formula; case; method; strain energy E_s [meV per atom]; average in-plane stress σ_2D (+ tensile, − compressive) [N/m]
GeGaSbTe4; nanosheet, +1.2% in-plane biaxial strain; GGA-PBEsol; 0.526; 1.226